| Compound | System | Method | Remark | Result |
|---|---|---|---|---|
| adsorbate-free Ru(0001) | Ru atom (in C9H9O3Ru; bonded to 7 C) of the adsorbed product of the step Ru(dmbd)(CO)3 → C9H9O3Ru* + H* (Ru(dmbd)(CO)3 dissociates at a C-H bond of one of the diene's methyls; dmbd = 2,3-dimethylbutadiene), adsorbed at an areal density of 0.99/nm² | PBEsol ΔSCF on r2SCAN+rVV10 geometries | not checked against measurements; the product may have lower forms; a charge-transfer final state, so the main line may lie higher; less sure for a transition metal in a compound | core-level Ru 3d5/2 binding-energy shift (relative to Ru bonded to 7 C in gaseous Ru(dmbd)(CO)3, after adding the adsorbate-free surface's work function) -1.00 eV |
| gaseous ScMe3 | name: trimethylscandium | ωB97M-V//ωB97X-D3(BJ) | not checked against measurements | vertical ionization potential 8.94 eV; IP_ad 8.17 eV; E(neutral) − E(anion) with both at the neutral equilibrium geometry 0.35 eV; adiabatic electron affinity EA_ad 0.53 eV; negative-ion vertical detachment energy 0.65 eV |
| Ti-N bond breaking by aqueous HCl etchant on surface-oxidized Ti nitride (surface cluster model Ti(OH)<sub>3</sub>-NH<sub>2</sub>) | microsolvated by 3 additional H2O, c(preassociated etchant) = 1 mol/L, entering ligand first adds to the metal center | LC-ωPBE-D3(BJ)/SMD//B3LYP-D4 | this method missed its lab check; includes the metal's uptake of water; the metal may hold too few waters | ΔG of the reactant complex vs. separated reactants (25 °C) -52.1 kJ mol⁻¹; ΔG of TS1 for Ti-Cl bond formation at 25 °C with respect to the separate reactants 69.2 kJ mol⁻¹; Gibbs free energy of the first intermediate (bond intact, new non-water ligand on the metal) relative to the separated reactants at 25 °C 48.7 kJ mol⁻¹; Gibbs energy ΔG at 25 °C of transition state 2 (2 hydrogen transfers) referenced to infinitely separated reactants 57.3 kJ mol⁻¹; ΔG(IM2) relative to isolated reactants (bond unbroken, new metal-bound group other than H₂O, T = 25 °C) -44.3 kJ mol⁻¹; TS3 free energy vs. free reactants (Ti-N bond rupture, 25 °C) -6.0 kJ mol⁻¹ |
| HCHO adsorption complex on OH-covered amorphous HfO<sub>2</sub>, with 6.7 OH groups/nm² | molecular adsorption, coverage 0.84 nm⁻² | rev-vdW-DF2//r2SCAN+rVV10 | not checked against measurements; one small patch, and a learned potential made the glass; at best metastable, as a reacted form is lower in r2SCAN+rVV10; a bond of the surface opens | E<sub>slab</sub>+ads − E<sub>slab</sub> − E<sub>ads</sub>,free -0.80 eV |
| Si(100)-(2×1), with one OH and one H on each dimer, and every OH on the same side of the row | C atom (in C11H24N3Zr; bonded to 3 H and N; C-N 1.45 Å; one of 2 alike) of reacted ZrCp(NMe2)3 (turned into C11H24N3Zr (with H from the slab, on O)), coverage 0.85 per nm² | PBEsol ΔSCF on r2SCAN+rVV10 geometries | not checked against measurements; other products may be lower | C 1s XPS peak shift on the binding-energy scale, referenced to the C site bonded to 3 H and N in the gas-phase ZrCp(NMe2)3 precursor -1.70 eV |
| clean copper (111) surface | reaction HfCp(NMe2)3 → Hf(NMe2)3* + C5H5* (HfCp(NMe2)3 = (cyclopentadienyl)tris(dimethylamido)hafnium), surface cell area 0.88 nm², p = 10 Pa | transition-state theory on optB88-vdW//r2SCAN+rVV10 | r2SCAN+rVV10 missed its lab check on sticking probabilities; a lower path may exist; crowded by its periodic images; the product can fall back, so it assumes a further step that takes 1 s; with estimated vibrations | lg(r<sub>net</sub> / s⁻¹) per site, competing pathways excluded, T = 150 °C -6.7; lg(r<sub>net</sub> / s⁻¹) per site, competing pathways excluded, T = 250 °C -6.5; lg(r<sub>net</sub> / s⁻¹) per site, competing pathways excluded, T = 350 °C -6.6; lg(r<sub>net</sub> / s⁻¹) per site, competing pathways excluded, T = 450 °C -7.7 |
| CHCHCHCHCH adsorbed on N/Ti-terminated TiN(100) | - | rev-vdW-DF2 | - | shortest adsorbate-to-substrate C–Ti bond distance 2.11 Å; shortest adsorbate-to-substrate H–Ti bond distance 1.99 Å; max. C-C bond length (adsorbate) 1.44 Å |
| gas-phase ion-pair formation e⁻ + Ru(EtCp)Me → RuMe⁺ + EtCp⁻ + e⁻ | - | PBE0-D3(BJ)//ωB97X-D3(BJ) | not checked against measurements; a ground state's spin is unsure | thermodynamic energy threshold E<sub>thr</sub> at 0 K 9.60 eV |